{"formula": "a-HfO₂ with an OH site density of 6.7 sites/nm²", "case": "tetrakis(dimethylamido)hafnium adsorbed on a full inhibitor layer of octylphosphonic acid (bound by OctPO3H2 + OH* → PC8H17O3* + H* + H2O; 5.0 per nm²), 1.19 nm² of surface per supercell", "xc": "transition-state theory on optB88-vdW//r2SCAN+rVV10", "remark": "not checked against measurements; one patch of a glass that a learned potential made; the reference layer relaxed to a lower form; with estimated vibrations", "log10 k_des (k_des in s⁻¹) for desorption of the intact molecule at 150 °C": 10.5, "log10 k_des (k_des in s⁻¹) for desorption of the intact molecule at 250 °C": 12.2}
{"formula": "bare W(110)", "case": "reaction HfCp(OMe)3 → Hf(C5H5)(OMe)2* + OMe* (HfCp(OMe)3 = (cyclopentadienyl)trimethoxohafnium) at a full inhibitor layer of butanethiol (bound by BuSH → C4H9S* + ½ H2; 6.1 per nm²), 1.48 nm² cell, gas at 10 Pa", "xc": "transition-state theory on optB88-vdW//r2SCAN+rVV10", "remark": "not checked against measurements; from a constrained structure, not a true saddle; the inhibitors move aside, over an unknown barrier; with estimated vibrations", "common logarithm of the forward reaction rate coefficient (per second, from the adsorbed state) at 250 °C": -66.8}
{"formula": "pristine Ru(0001)", "case": "reaction HfCp(NMe2)3 → C11H22HfN3* + H* (by C-H scission; HfCp(NMe2)3 = (cyclopentadienyl)tris(dimethylamido)hafnium) at a full inhibitor layer of benzenethiol (bound by PhSH → C6H5S* + ½ H2; 1.9 per nm²), less one molecule per cell,, 1.57 nm² supercell, gas pressure 10 Pa", "xc": "transition-state theory on optB88-vdW//r2SCAN+rVV10", "remark": "not checked against measurements; an unconfirmed saddle; assumes that the H is carried off; the inhibitors move aside, over an unknown barrier; with estimated vibrations", "log₁₀ of the net reaction rate per surface site (s⁻¹) at 150 °C, side reactions ignored": 4.1, "log₁₀ of the net reaction rate per surface site (s⁻¹) at 250 °C, side reactions ignored": 3.7, "log₁₀ of the net reaction rate per surface site (s⁻¹) at 350 °C, side reactions ignored": 2.2}
{"formula": "amorphous Si₂N₂O substrate exposing 1.7 NH₂, 3.4 OH and 3.4 NH sites per square nanometer", "case": "reaction N-H* + Mo(PhEt)2 → N-Mo(PhEt)(PhEt·H)* (Mo(PhEt)2 = bis(ethylbenzene)molybdenum), 1.18 nm² of surface per supercell", "xc": "r2SCAN+rVV10", "remark": "not checked against measurements; its edge-sharing tetrahedra may be unusually reactive; one patch of a glass that a learned potential made; the slab has a lower form", "energy of the adsorbed products relative to the separated reactants [eV]": 0.76}